Simulation summary

When the gas-phase reaction Si(CH3)3(OC(CH3)(CHC(CH3)(O))) → Si(CH3)3(OC(CH2)(CHC(CH3)(O))) + H is calculated with a collision-limit estimate on ωB97M-V//PBE0-D3(BJ) with Lindemann falloff (remark: not checked against measurements), the log10 of an upper bound on the rate constant in s⁻¹ (300 °C, in 100 Pa of N2) is -17.0.

When the Mo vacancy on Mo/Si-terminated A15 Mo3Si(211) (bulk-terminated, minimum-surface-energy termination) is calculated with DFT-PBEsol (remark: the same calculation in r2SCAN missed its lab check on pure metals' adatoms; this ideal face wouldn't be stable in equilibrium), the migration barrier (across [01-1]) is 2.04 eV and the activation energy of diffusion, formation plus migration (across [01-1], stoichiometric crystal at 300 °C) is 2.60 eV.

We ran DFT-HSE06 on a C atom (bonded to 4 Si at 1.80 to 1.88 Å; 2.6 Å from the defect's centre; 1.5 Å into the 4H-SiC from the interface at the Si face (0001) of 4H-SiC) at a C dangling bond (backed by three Si, a C adatom on the hollow site) (charge -1; 0.4 Å into the amorphous SiO2 from the interface at the Si face (0001) of 4H-SiC) in a stack of SiO2 on the polar faces of 4H-SiC (model 3) (remark: one small model of the interface) and found that its intrinsic-atomic-orbital (IAO) charge of C (ground state) is -1.14 e.

When H2O2-mediated Ga–O bond scission in the Ga2O3 model cluster GaF2(H2O)-OGa(OH)2(H2O) in water without cleavage of the etchant's O–O bond (microsolvated by 3 extra waters, 1 mol/L etchant, metal binds the entering ligand first) is calculated with PBE0-D3(BJ)/SMD//B3LYP-D4 (remark: this method missed its lab check; the change with temperature is unreliable; the metal has fewer neighbors than in many solids, so may react far more easily than its film; the metal may hold too few waters; ωB97M-V's barriers on metals are below measured ones; forms with a further bridge, which can be much lower, were left out), the log10 of the Eyring rate per bond in s⁻¹ (80 °C, 1 mol/L of etchant) is 5.2.